First-principles data

ordered Sn0.2Si0.8 [Cm], neutral Sn_i defect, Si-rich environment, 30 atoms per supercell by MACE-MPA-0 (machine-learned potential) -> E_f 2.35 eV
C [Fmmm], neutral C interstitial, 24-atom cell, from the pure elements by DFT-LDA (remark: doubtful: it includes the strain energy of another functional's geometry) -> E_f 7.10 eV
cubic SiP2, neutral V_Si defect, P-rich environment, 24 atoms per supercell by GGA-PBEsol -> E_f 2.52 eV
ordered Mg0.4Zn0.6S [Cm], neutral V_S defect (site 1 of 5), 30-site supercell, all Δμ = 0 relative to the elemental phases by TPSS (remark: doubtful: it includes the strain energy of another functional's geometry) -> E_f 3.89 eV